r2SCAN predicts that orthorhombic BiMg2O6P in Cmcm, no. 63 has a highest polar longitudinal frequency of 1158 cm-1.